HISS predicts that an O vacancy with added H near the interface of amorphous Al2O3 on bixbyite In2O3(001) (0.1 Å into the amorphous Al2O3 from interface 1) (remark: one site in one model; a metastable level in HSE06; the passivant doesn't stay bonded at the defect; the same calculation in HSE06 missed its lab check) has a transition level above valence band of bixbyite In2O3 (+3/+2) of 3.15 eV and a transition level above valence band of bixbyite In2O3 (+2/+1) of 2.87 eV.